Calculated properties

trigonal Te, neutral fluorine interstitial defect, cell size N_atoms = 27 | PBE+D3(BJ) | maximum host-atom displacement 0.155 angstrom
InAl2Sb3 in P3m1, neutral In interstitial, 36-atom cell | DFT (PBEsol) | maximum host-atom displacement 0.320 angstrom
AlN in F-43m, neutral Li interstitial, 32-atom cell | DFT (r2SCAN) | maximum host-atom displacement 0.099 angstrom
SbSI in Pnma, neutral Li interstitial, 24-atom cell | PBE+D3(BJ) | maximum host-atom displacement 0.223 angstrom
ScAlN2 (scandium aluminum nitride) in P3m1, No. 156, neutral scandium self-interstitial, cell size N_atoms = 36 | DFT (LDA) | maximum host-atom displacement 0.646 angstrom
alpha-quartz GeO2 in P3121, No. 152, neutral hydrogen interstitial defect, cell size N_atoms = 27 | DFT (PBEsol) | maximum host-atom displacement 0.384 angstrom
MoSTe in P-3m1, No. 164, neutral tellurium self-interstitial, cell size N_atoms = 36 | PBE+D3(BJ) (remark: doubtful: the result may have an error that comes from the set-up or the analysis) | maximum host-atom displacement 2.452 angstrom
Zn-Zr compound ZnZr2 in I4/mmm, No. 139, neutral nitrogen interstitial defect, cell size N_atoms = 27 | DFT (LDA) | maximum host-atom displacement 0.113 angstrom
W4S5Se3 in P3m1, No. 156, neutral tungsten self-interstitial, cell size N_atoms = 36 | PBE+D3(BJ) | maximum host-atom displacement 1.442 angstrom
hexagonal close-packed Ti, neutral boron interstitial defect, cell size N_atoms = 36 | DFT (PBE) | maximum host-atom displacement 0.124 angstrom
zincblende AlSb, neutral lithium interstitial defect, cell size N_atoms = 32 | DFT (PBE) | maximum host-atom displacement 0.073 angstrom
HfZr2TiO8 (hafnium zirconium titanium oxide) in I-42m, No. 121, neutral oxygen monovacancy (4-fold site), cell size N_atoms = 24 | DFT (PBEsol) | maximum host-atom displacement 0.184 angstrom